{"compound": "Ag₂SiF₆", "space_group": "P3̄m1", "method": "r2SCAN+rVV10", "shear modulus μ [GPa]": 11, "modulus of elasticity [GPa]": 30}
{"compound": "Mo₆TlSe₈", "space_group": "R3̄", "system": "neutral vacancy on the Se sublattice (VSe)", "method": "DFT (r2SCAN)", "change in net spin moment caused by a single vacancy [μ_B]": 0.00}
{"compound": "GaLiGe", "space_group": "P6₃mc", "method": "DFT (r2SCAN)", "shear modulus μ [GPa]": 47, "modulus of elasticity [GPa]": 113}
{"compound": "Ta5Ge3", "space_group": "I4/mcm", "method": "r2SCAN+rVV10", "formation energy [eV per atom]": -0.4}